DFT results

Crystal; Space group; System; Method; Remark; Substitution energy [eV]
orthorhombic Mo₂Ir₅Pt; Amm2; Nb_Mo (site 2 of 2), 1 out of 8; HSE06; doubtful: it includes the strain energy of another functional's geometry; -1.67